1. CH2 adsorbed on the Mo(110) surface precovered with 5.3 × 10^14 CH3/cm², periodic surface cell of 1.12 square nanometres: rev-vdW-DF2 (remark: the layer rearranges into a higher form than its reference, and a lower one may exist) Bader charge on the adsorbate (net) -0.85 e, ΔΦ (after minus before adsorption) 0.13 eV, wavenumber of the stiffest harmonic adsorbate mode 2940 cm^-1
2. NH2 adsorbed on bare monoclinic HfO2(-111), coverage 0.76 per nm², intact: r2SCAN+rVV10 Bader charge on the adsorbate (net, positive for electron loss) -0.04 e, adsorption-induced vacuum level shift -0.43 eV, absolute value of the Hirshfeld magnetic moment on the adsorbate 0.80 Bohr magnetons
3. SiCl3 adsorbed on α-cristobalite SiO2(101) with 4.9 single silanols per nm², coverage 0.61 per nm², intact: r2SCAN+rVV10 Bader charge on the adsorbate (net, positive for electron loss) 0.03 e, adsorption-induced vacuum level shift 0.01 eV, absolute value of the Hirshfeld magnetic moment on the adsorbate 0.90 Bohr magnetons
4. Al(N(CH3)2)2 adsorbed on Al/Co-terminated CoAl(110): rev-vdW-DF2 Bader charge on the adsorbate (net) 0.24 e, work function change upon adsorption at one adsorbate per 0.91 nm² -1.20 eV, wavenumber of the stiffest harmonic adsorbate mode 2975 cm^-1
5. MeSH adsorbed on Ru(0001), with a quarter layer of O in hcp hollows (2×2), adsorbed as the whole molecule, 0.99 per square nanometre: r2SCAN+rVV10 Bader charge on the adsorbate (net, positive for electron loss) 0.15 e, change in surface work function due to the adsorbate -0.84 eV
6. atomic hydrogen on the aluminum/nickel-terminated NiAl(110) surface precovered with iodine at 4.3 atoms/nm², periodic surface cell of 0.94 square nanometres: rev-vdW-DF2 Bader charge on the adsorbate (net) -0.44 e, ΔΦ (after minus before adsorption) -0.01 eV, wavenumber of the stiffest harmonic adsorbate mode 1102 cm^-1
7. 1,2,4-triazole adsorbed on bare θ-TaN(0001), ending in Ta, coverage 1.12 per nm², intact: r2SCAN+rVV10 (remark: the surface is metastable, as it has a lower form) Bader charge on the adsorbate (net, positive for electron loss) -1.70 e, change in surface work function due to the adsorbate -1.14 eV
8. cyclo[CCCH2CHCHCHCH2CH] adsorbed on Rh(111): rev-vdW-DF2 Bader charge on the adsorbate (net) -0.42 e, work function change upon adsorption at one adsorbate per 1.01 nm² -1.03 eV, wavenumber of the stiffest harmonic adsorbate mode 3024 cm^-1
9. Si(CH3)(OC(CH3)(CHC(CH3)(O))) adsorbed on Co(0001): rev-vdW-DF2 Bader charge on the adsorbate (net) -0.49 e, work function change upon adsorption at one adsorbate per 0.85 nm² -0.95 eV, wavenumber of the stiffest harmonic adsorbate mode 3088 cm^-1
10. SiHCl2 on the Si-terminated (111) surface of C54-phase TiSi2: rev-vdW-DF2 Bader charge on the adsorbate (net) -0.45 e, work function change upon adsorption at one adsorbate per 1.36 nm² 0.51 eV, wavenumber of the stiffest harmonic adsorbate mode 2088 cm^-1
11. SiH2/hydroxylated m-ZrO2(-111), bridging OH density 4.5 nm⁻², adsorbed as the whole molecule, 0.75 per square nanometre: r2SCAN+rVV10 (remark: a bond of the surface opens) Bader charge on the adsorbate (net, positive for electron loss) 0.28 e, adsorption-induced vacuum level shift 0.24 eV
12. HNEtMe adsorbed on bare Cu(111), coverage 1.14 per nm², intact: r2SCAN+rVV10 Bader charge on the adsorbate (net, positive for electron loss) 0.06 e, change in surface work function due to the adsorbate -1.24 eV